[Sc(C2O4)2(H2O)3]- (solvent: water) (pentagonal bipyramidal, singlet, ligand bound by 4 carboxyl O; ligand, in any protonation state: oxalate) was studied in B3LYP-D4/C-PCM with 12 explicit outer waters, where its mean bond length from Sc to the ligand's carboxyl O equals 2.171 Å, its mean bond length from Sc to water equals 2.202 Å, its number of hydrogen bonds donated to the outer waters equals 6 and its number of hydrogen bonds accepted from the outer waters equals 8.